First-principles data

According to r2SCAN+rVV10, C24H26Co (P-1) has an effective hole mass 7° away from the [10−1] direction of 3.6 mₑ, an effective hole mass 13° away from the [1−11] direction of 9.4 mₑ and an effective hole mass 22° away from the [110] direction of 26 mₑ.
According to r2SCAN+U, VP2O7 (P-1) has an effective hole mass along a direction tilted 3° from the normal to the a–b plane of 4.7 mₑ, an effective mass of holes at 6° to the b-axis of 7.7 mₑ and a hole effective mass at 9° from the a axis of 44 mₑ.
According to r2SCAN+rVV10, BiInSe2 (R3m) has a mh* (ab plane) of 0.34 mₑ and a c-axis hole effective mass of 0.18 mₑ.
According to r2SCAN meta-GGA, Ba4BiScTi4O15 (Cmmm) has a c-axis hole effective mass of 1.9 mₑ, a hole eff. mass (a direction) of 2.1 mₑ and a b-axis hole effective mass of 2.2 mₑ.
According to r2SCAN+rVV10, NaAgPuCl5 (C2/c) has a c-axis hole effective mass of 25 mₑ.
At the r2SCAN meta-GGA level, NaTmGeO4 (Pnma) shows a b-axis hole effective mass of 1.5 mₑ and a c-axis hole effective mass of 5.1 mₑ.
According to r2SCAN+rVV10, V(CN2)F (Cmcm) has a hole eff. mass (a direction) of 2.3 mₑ, a c-axis hole effective mass of 2.7 mₑ and a b-axis hole effective mass of 7.2 mₑ.
According to r2SCAN+U+rVV10, ZrVO2Cl2 (Pmm2) has a b-axis hole effective mass of 9.3 mₑ.
At the r2SCAN+rVV10 level, IrSI (Pmmn) shows a b-axis hole effective mass of 0.088 mₑ, a c-axis hole effective mass of 0.92 mₑ and a hole eff. mass (a direction) of 1.5 mₑ.
According to r2SCAN+rVV10, BaGdCuSe3 (Cmcm) has a hole eff. mass (a direction) of 0.46 mₑ, a c-axis hole effective mass of 1.3 mₑ and a b-axis hole effective mass of 1.5 mₑ.
According to r2SCAN+rVV10, K2NaErBr6 (P21/c) has a mh at 11° to [001] of 5.5 mₑ, a b-axis hole effective mass of 9.7 mₑ and a m* of holes at 11° from the normal to (100) of 11 mₑ.
At the r2SCAN meta-GGA level, 4H-ZnS (P63mc) shows a mh* (ab plane) of 1.0 mₑ and a c-axis hole effective mass of 1.3 mₑ. Measurements on ZnS (phase not stated) find a hole mass of 1.4 m_e (along c). Measurements on ZnS (α, P63mc) find a hole mass of 0.5 m_e (in the basal plane).
According to r2SCAN meta-GGA, TbMo2SbO9 (C2/c) has an effective hole mass 4° away from the [10−1] direction of 6.4 mₑ, an effective hole mass 16° away from the [101] direction of 17 mₑ and a b-axis hole effective mass of 48 mₑ.
According to r2SCAN+rVV10, CsTlTiSe3 (C2/m) has a b-axis hole effective mass of 1.4 mₑ, an effective hole mass along a direction tilted 7° from the normal to the a–b plane of 3.7 mₑ and a hole effective mass at 7° from the a axis of 14 mₑ.
At the r2SCAN meta-GGA level, Na2CaPbF6 (R3) shows a mh* (ab plane) of 18 mₑ and a c-axis hole effective mass of 4.3 mₑ.
At the r2SCAN meta-GGA level, RbPdF4 (C2/c) shows a b-axis hole effective mass of 1.4 mₑ, a c-axis hole effective mass of 2.3 mₑ and an effective hole mass mh along the reciprocal axis a* of 39 mₑ.
At the r2SCAN meta-GGA level, clinosafflorite (CoAs2) shows an effective hole mass along a direction tilted 9° from the normal to the a–b plane of 0.36 mₑ, a b-axis hole effective mass of 0.61 mₑ and a hole effective mass at 9° from the a axis of 1.0 mₑ.
According to r2SCAN+U, Li5CrF8 (Cmmm) has a hole eff. mass (a direction) of 13 mₑ.
According to r2SCAN meta-GGA, CsNa2BO3 (Pmmn) has a hole eff. mass (a direction) of 1.4 mₑ, a c-axis hole effective mass of 12 mₑ and a b-axis hole effective mass of 21 mₑ.
At the r2SCAN+rVV10 level, Sb2TeSe2 (R-3m) shows a mh* (ab plane) of 0.29 mₑ and a c-axis hole effective mass of 0.62 mₑ.
According to r2SCAN+rVV10, NH4CdPO4·H2O (Pnma) has a b-axis hole effective mass of 1.4 mₑ and a c-axis hole effective mass of 7.5 mₑ.
According to r2SCAN meta-GGA, Li4Tb3SbS8 (R-3m) has a mh* (ab plane) of 0.53 mₑ and a c-axis hole effective mass of 1.0 mₑ.
At the r2SCAN+rVV10 level, CdB3O3(OH)5·H2O (P-1) shows an effective mass of holes at 3° to the b-axis of 10 mₑ, an effective hole mass 11° away from the [10−1] direction of 19 mₑ and an effective hole mass 27° away from the [101] direction of 44 mₑ.
According to r2SCAN+U, Mg2SnVO6 (P1) has an effective hole mass 14° away from the [1−10] direction of 7.7 mₑ, an effective hole mass 21° away from the [11−1] direction of 18 mₑ and an effective hole mass 8° away from the [101] direction of 25 mₑ.